Simulation summary

## perovskite praseodymium scandium oxide
HSE06 results
density: 5.94 g/cm³
energy above competing phases: -41 meV/atom
measured: density 5.965 g/cm³ (perovskite, from unit-cell volume)

## Mg$_2$SiSe$_4$ (Pnma, orthorhombic)
r²SCAN results
density: 3.97 g/cm³
energy above competing phases: -18 meV/atom
cohesive energy: 3.69 eV/atom

## anti-Ruddlesden–Popper Ca$_4$Bi$_2$O
r²SCAN+rVV10 results
density: 5.40 g/cm³
energy above competing phases: -65 meV/atom
cohesive energy: 4.16 eV/atom

## cobalt germanide (Co$_7$Ge) (Pmm2, orthorhombic)
r²SCAN results
density: 9.15 g/cm³
energy above competing phases: 54 meV/atom
cohesive energy: 4.59 eV/atom
states at Fermi level: 0.66 per eV per atom